Calculated properties

1. Al4Ta3C6 [R-3m]: DFT (PBEsol) density of states within about 0.4 eV of the Fermi energy 0.216 states/eV per atom
2. cubic BaSnO3: r²SCAN+D3(BJ) (remark: doubtful: it includes the strain energy of another functional's geometry) formation enthalpy -2.5 eV/atom
3. Be2AsI [P3m1, #156]: DFT-LDA (remark: without LO-TO splitting) highest Γ-point phonon frequency 618 cm⁻¹
4. SnSi5C4Ge2 [R3, #146]: DFT (r2SCAN) electron band mass 0.37 m₀
5. ZrMoGeSi3 [Amm2]: PET-OMat-S (machine-learned potential) volume per atom 15 Å3/atom
6. YMoSe3 [P3m1], -0.75% uniaxial strain along [11-20]: PBE+D3(BJ) theoretical energy gap 0.0 eV
7. Hf2ZrC3 [P2/m]: MACE-MPA-0 (machine-learned potential) formation enthalpy -1.0 eV/atom
8. SnO2, nanosheet: DFT (PBEsol) (remark: without LO-TO splitting) highest Γ-point phonon frequency 539 cm⁻¹
9. face-centered cubic Ag: WC density of states within about 0.2 eV of the Fermi energy 0.256 states/eV per atom, mean Fermi speed 14.38 10⁵ m/s
10. Sc2O3 [C2/m]: DFT (PBE) mean radius of the first coordination shell around the scandium site 2.085 angstrom
11. filled skutterudite EuOs4Sb12: DFT (r2SCAN) (remark: doubtful) density of states within about 0.4 eV of the Fermi energy 0.528 states/eV per atom, DOS spin polarization near EF 31.50 %
12. sinoite (Si2N2O), (010) biaxial strain, ε = -3%: GW (G0W0@PBE) theoretical Eg (direct) 7.618 eV